Formula	Symmetry	Functional	Mean electron mass [electron masses]
KInMo2O8	Pnma	DFT (r2SCAN)	4.10
Ba3SrPa2N6	C2/m	DFT (r2SCAN)	0.49
CuInZrSe3	P21/m	DFT (r2SCAN)	0.89
Cs3Ce2AcSe6	C2/m	r2SCAN+rVV10	10.00
Ba3Fe2TeO9	P63mc	r2SCAN+U	4.70
RbCeZnS3	Cmcm	r2SCAN+rVV10	14.00
CoSc2TiO6	R3	r2SCAN+U	6.90
LaAgTe2	P21/c	r2SCAN+rVV10	0.39